DFT results

DFT (r2SCAN) run on Al6NiCo3Ti2 (I4mm, #107) finished: theoretical Eg = 0.0 eV
r2SCAN+SOC run on Ta2PtCu3 (R-3m) finished: volume = 14 A^3/atom